Q: What does PBE0-D3(BJ)//ωB97X-D3(BJ) give for the gas-phase dissociative ionization e⁻ + PhPO3H2 → C6H6O2P⁺ (SMILES O=[P](O)c1ccccc1) + OH + 2 e⁻ (parent molecule: phenylphosphonic acid) (remark: not checked against measurements)?
A: The thermochemical threshold energy at 0 K is 11.81 eV.

Task: estimate the r2SCAN+rVV10 result for the reaction Si-O + H2 → Si-H + H-O of one molecule with one Si-O bond in amorphous SiO2 containing one OH for every six silicon atoms (simulated as Si36O75H6) (breaking one 1.63 Å bond, chosen for its low saddle-point energy, between an attacked Si with 4 O ligands and a leaving O linking 2 Si at an angle of 138°) (remark: this method missed its lab check on reaction energies; the glass is a bond-switching model).
Answer: free energy of reaction (each gas at 1 bar, 25 °C) 1.37 eV, free energy of reaction (each gas at 1 bar, 400 °C) 1.84 eV and free energy of reaction (each gas at 1 bar, 900 °C) 2.47 eV

Task: estimate the TASK on r2SCAN+rVV10 geometries result for an orthorhombic (Pca2_1) Hf0.5Zr0.5O2(001) ferroelectric capacitor with W(110) electrodes at zero bias (8 cation layers thick, ordered alloy, bcc W strained to match the film, abrupt interfaces, single domain, polarization relative to cubic fluorite, 1/2 extra O per outermost cation at the top interface, P pointing away from that interface) (remark: not checked against measurements).
Answer: out-of-plane electric field in the film (negative if it opposes the polarization) 1.1 MV/cm

Task: estimate the DFT-PBEsol result for ZrCuGa in P63/mmc (remark: not checked against measurements; the lattice has imaginary phonons at 295 K in one or more functionals).
Answer: product ρλ of resistivity and mean free path (constant mean free path, along a) 12.1 ×10⁻¹⁶ Ω m², product ρλ of resistivity and mean free path (constant mean free path, along c) 7.62 ×10⁻¹⁶ Ω m² and product ρλ of resistivity and mean free path (constant mean free path, averaged over directions) 10.1 ×10⁻¹⁶ Ω m²

Task: estimate the PBEsol + Boltzmann transport with a constant relaxation time result for BaGe3 in P63/mmc (r2SCAN structure) (remark: the same calculation in r2SCAN missed its lab check on Hall coefficients for a constant mean free path; so anisotropic that a polycrystal's value can lie far from the mean).
Answer: ordinary weak-field Hall coefficient at 295 K (negative if electron-like) (field along a) -0.817 ×10⁻¹⁰ m³/C, ordinary weak-field Hall coefficient at 295 K (negative if electron-like) (field along c) -20.8 ×10⁻¹⁰ m³/C and ordinary weak-field Hall coefficient at 295 K (negative if electron-like) (averaged over directions) -7.47 ×10⁻¹⁰ m³/C

Q: What does r2SCAN ΔSCF on r2SCAN+rVV10 geometries give for a C atom (in C7H6O; bonded to H, O and C, and to C of the surface) of reacted benzaldehyde (turned into C8H9O (with CH3 from the slab, on Si)) on amorphous SiO2 with 4.1 Si-CH3 per nm² (coverage 0.69 per nm²) (remark: its lab check passed, but had no case like this; one small patch, and a learned potential made the glass; other products may be lower)?
A: The core-level C 1s binding energy (from the vacuum level of the adsorbate-free surface, calibrated to one measured line) is 291.16 eV.

Q: What does harmonic transition-state theory on optB88-vdW//rev-vdW-DF2 give for the reaction Ta(N(CH3)2)* + H* → Ta* + HN(CH3)2* on Si-terminated TaSi2(10-12) (remark: the same calculation in rev-vdW-DF2 missed its lab check on barriers; the saddle is only one stage's, and another may be higher; DFT didn't follow the whole path)?
A: The log10 of the forward rate constant in s⁻¹ (200 °C, per site at unit coverages) is -7.9, the log10 of the forward rate constant in s⁻¹ (300 °C, per site at unit coverages) is -4.2, the log10 of the forward rate constant in s⁻¹ (400 °C, per site at unit coverages) is -1.7 and the log10 of the backward rate constant in s⁻¹ (300 °C, per site at unit coverages) is 7.6.

Task: estimate the transition-state theory on r2SCAN+rVV10 result for the reaction O-H* + acetone → O-(acetone·H)* on amorphous Al2O3 with 7.2 OH per nm² (1.11 nm² cell, gas at 10 Pa) (remark: this method missed its lab check on sticking probabilities; includes a surface proton's move; one patch of a glass that a learned potential made; the slab has a lower form; with estimated vibrations).
Answer: log10 of the prefactor of the reaction from the adsorbed state in s⁻¹ (250 °C) 12.0 and log10 of the rate constant of the reaction from the adsorbed state in s⁻¹ (250 °C) 1.2

Task: estimate the detailed balance with unit sticking on rev-vdW-DF2 result for Cu(acac)2 adsorbed on Al-terminated θ-CuAl2(001) (acac: acetylacetonate) (remark: this method missed its lab check on binding energies; a bond is so stretched that an adsorbate may be little more than its pieces).
Answer: log10 of the desorption rate constant in s⁻¹ (200 °C) -27.4, log10 of the desorption rate constant in s⁻¹ (300 °C) -19.2 and log10 of the desorption rate constant in s⁻¹ (400 °C) -13.5

Task: estimate the transition-state theory on r2SCAN+rVV10 result for the reaction C6H5S* + H2O → PhSH + OH* at a full inhibitor layer of benzenethiol (bound by PhSH + NH2* → C6H5S* + NH3; 3.4 per nm²) on amorphous Si3N4 with 4.3 NH2 and 4.3 NH per nm² (1.16 nm² cell, gas at 10 Pa) (remark: this method missed its lab check on layers' densities and losses; its edge-sharing tetrahedra may be unusually reactive; one patch of a glass that a learned potential made; the slab has a lower form).
Answer: Arrhenius activation energy of the reaction from the adsorbed state (250 °C) 1.10 eV, log10 of the prefactor of the reaction from the adsorbed state in s⁻¹ (250 °C) 12.3, log10 of the rate constant of the reaction from the adsorbed state in s⁻¹ (250 °C) 1.7, log10 of the reverse rate constant in s⁻¹ (250 °C) -3.5, Arrhenius activation energy of desorption of the gaseous product (250 °C) 0.50 eV and log10 of the prefactor of desorption of the gaseous product in s⁻¹ (250 °C) 17.0

Q: What does PBE0-D3(BJ) give for the gas-phase reaction Al(CH3)2Cl → Al(CH2)Cl + CH4 (remark: the same calculation in ωB97M-V missed its lab check on main-group barriers)?
A: The activation enthalpy at 298 K (one step) is 325.6 kJ/mol and the activation entropy at 298 K and 1 bar (one step) is -15 J/(mol K).

Task: estimate the scalar-relativistic r2SCAN result for an isolated neutral Zn–Pb atom pair (lowest-energy state found, separate α and β spatial orbitals).
Answer: net number of unpaired spins (1 Å apart) 2, net number of unpaired spins (1.1 Å apart) 2, net number of unpaired spins (1.2 Å apart) 2, net number of unpaired spins (1.3 Å apart) 2, net number of unpaired spins (1.4 Å apart) 2 and net number of unpaired spins (1.5 Å apart) 2

Q: What does RPBE//rev-vdW-DF2 give for the O-transfer step from adsorbed HCOO to the Rh(111) surface, HCOO* → HCO* + O*?
A: The activation barrier from the adsorbed reactant is 1.40 eV.

Q: What does optB88-vdW//rev-vdW-DF2 give for the reaction BBr3* → BBr2* + Br* on Mo(110) (remark: the same calculation in rev-vdW-DF2 missed its lab check; the saddle is mainly another motion than the bond's breaking; a reactant or product has no intact minimum)?
A: The activation barrier from the adsorbed reactant is 0.05 eV and the energy of the transition state relative to the gas-phase reactant is -0.84 eV.

Task: estimate the r2SCAN-D4//ωB97X-D3(BJ) result for the product complex of the gas-phase ligand exchange TaCl5 + AlH3 → TaHCl4 + AlH2Cl (singlet) (remark: not checked against measurements).
Answer: enthalpy at 298 K relative to the separated reactants -147.1 kJ/mol

Q: What does r2SCAN-D4//PBE0-D3(BJ) give for the gas-phase reaction PbI4 → PbI3 + I?
A: The bond dissociation enthalpy at 298 K is 135.5 kJ/mol.

Q: What does RPBE on rescaled rev-vdW-DF2 geometries give for atomic P on the Si-terminated C54-TiSi2(111) surface (axes a < b < c, 1.5 P atoms/nm², most stable site) (remark: the same calculation in rev-vdW-DF2 missed its lab check on pure metals; the clean surface is partly reconstructed)?
A: The adsorption energy (P taken from gaseous PH3 minus 3/2 H2, negative if exothermic) is -0.51 eV.

Q: What does HSE06 on r2SCAN geometries give for an In atom (bonded to 4 O; 2.51 Å from the defect) at an O vacancy holding one H (charge +1; as H on metal; the missing O was bonded to 1 In, 1 Ga and 1 Zn; nearest metals Ga at 1.6 Å, Zn at 2.1 Å, In at 2.5 Å, Zn at 3.0 Å and In at 3.6 Å) in underdense amorphous InGaZnO4 of density 5.24 g/cm³ (remark: such values missed their lab check, which had only other elements; a learned potential made the glass; the sign means little, as η is near 1)?
A: The quadrupole coupling C_Q of ¹¹⁵In is 401 MHz.

Q: What does RPBE//rev-vdW-DF2 give for the reaction CH3CH(CH2)NC(CH3)NCH(CH3)CH3* → CH3CH(CH3)NC(CH3)NC(CH2)CH3* + H* on Co/Si-terminated CoSi(100) (remark: the barrier may be too low, as DFT didn't follow the whole path)?
A: The activation barrier from the adsorbed reactant is 0.91 eV.

Q: What does HSE06//r2SCAN+rVV10 give for the removal of one surface atom as GaF3(g) on rearranged form of fluorinated β-Ga2O3(010), with terminal F and bridging F, after replacing 1.5 O per nm² by 2 F each (1.37 nm² slab cell) (remark: not checked against measurements; an upper bound)?
A: The removal energy (at the easiest site found, with any ligands taken from the surface) is 2.42 eV.

Q: What does PBE0-D3(BJ)//ωB97X-D3(BJ) give for the removal of one bromine atom from an isolated WClBr3 molecule to leave WClBr2 (remark: not checked against measurements)?
A: The bond dissociation energy at 0 K is 3.29 eV.

Q: What does DFT (r2SCAN) give for O vacancy with added Cl near the amorphous SiO2/amorphous InGaZnO4 interface (model 2) (1.3 Å into the a-InGaZnO4 from interface 2) (remark: one site in one model; a lower structure may be missing; not checked against measurements)?
A: The binding energy (positive if bound) relative to a free Cl atom (Fermi level at the VBM of amorphous InGaZnO4) is 1.49 eV, the binding energy (positive if bound) relative to a free Cl atom (Fermi level at mid-gap of amorphous InGaZnO4) is 2.25 eV and the binding energy (positive if bound) relative to a free Cl atom (Fermi level at the CBM of amorphous InGaZnO4) is 3.00 eV.

Q: What does DFT (r2SCAN) give for a substitutional nitrogen impurity (N_O) in an amorphous oxide of In and Ga in the atomic ratio 3:1 (-1 charge state, nitride N coordinated by one Ga (1.94 Å) and three In (2.09, 2.14, 2.23 Å)) (remark: a learned potential made the glass)?
A: The highest harmonic wavenumber of the defect's atoms, with the host held is 663 cm-1 and the Bader charge of that N is -1.55 e.

Q: What does hybrid DFT (HSE06) give for Ru substituting for Hf (Ru(Hf)) in m-hafnium(IV) oxide (charge-state-specific ground-state geometry) (remark: the supercell may bias an open shell's anisotropy; not checked against measurements)?
A: The slope of the formation energy with tensile biaxial strain in the (001) plane (charge +1, Fermi level at the valence band top) is 158 meV/% and the slope of the formation energy with tensile strain under uniaxial stress along [100] (charge +1, Fermi level at the valence band top) is 51 meV/%.